Computed values

At the DFT-r2SCAN level, TiSiO₄ (space group F4̄3m, no. 216) (remark: doubtful) shows a harmonic average of the effective mass of holes over crystal directions of 1.655 m0.